Calculated properties

Si(001)-2×1, clean, simulated with four surface dimers per cell, neutral Bi atom on Si's site, 1.18 nm² surface cell | RPBE//r2SCAN+rVV10 (remark: r2SCAN+rVV10 missed its lab check; includes a rearrangement of the surface) | segregation energy from layer 9 to layer 3 (beneath a dimer row), negative if favorable -0.34 eV | layer-9-to-layer-4 segregation energy, beneath-dimer-row position, negative values favour segregation -0.42 eV
clean Si(001)-2×1, with its top layer of As, neutral Sn atom on Si's site, 2.36 nm² cell | HSE06-D3(BJ)//r2SCAN+rVV10 (remark: r2SCAN+rVV10 missed its lab check; includes a rearrangement of the surface) | segregation energy from layer 9 to layer 3 (beneath a dimer row), negative if favorable 0.34 eV
chlorine-terminated Ge(001)-2×1 surface, neutral Te atom on Ge's site, 1.28 nm² surface cell | rev-vdW-DF2//r2SCAN+rVV10 (remark: r2SCAN+rVV10 missed its lab check; includes a rearrangement of the surface) | segregation energy from layer 9 to layer 3 (beneath a dimer row), negative if favorable -0.95 eV